Calculated properties

## HfZrCSe [P63mc]
r²SCAN+SOC results
density of states within about 0.2 eV of the Fermi level: 0.182 states/eV per atom

## tetragonal Al$_3$Au$_2$Zn [P4/mmm, #123]
LDA (VWN) results
density of states within about 0.2 eV of the Fermi level: 0.279 states/eV per atom